monoclinic IrFe$_2$ [C2/m]; hybrid DFT (HSE06); near-Fermi-level density of states (DOS, window half-width ≈ 0.2 eV) 0.363 states/eV per atom; spin polarization P close to the Fermi level -24.36 %; highest spin moment of any atom 3.310 μ_B
trigonal CoLaPoO$_6$ [P312]; vdW-DF2; theoretical E$_g$ (direct) 0.916 eV
(010) monoclinic Ge$_2$Si$_5$C surface [Cm], t$_{film}$ = 3.7 Å; HSEsol; ionization energy 5.04 eV
tetragonal Zn$_2$AuMg$_5$ [I4/mcm]; hybrid DFT (HSE06); E$_{form}$ -0.20 eV/atom
(100) orthorhombic HgBa$_2$Sb$_2$ surface [Cmc2$_1$], t$_{film}$ = 4.9 Å; DFT-PBEsol; ionization energy 2.76 eV
Sr2AuZn5 [P21/m], Pt substituting for Au, 1 in 4; DFT (r2SCAN); near-Fermi-level density of states (DOS, window half-width ≈ 0.4 eV) 0.475 states/eV per atom
triclinic NiFe$_5$ [P$\bar{1}$]; hybrid DFT (HSE06); theoretical bandgap 0.00 eV
Ba2TiO4 [P21/c]; DFT-PBEsol; E$_{form}$ -3.09 eV/atom [experiment: formation enthalpy = -3.3068 eV/atom (monoclinic, 298 K)]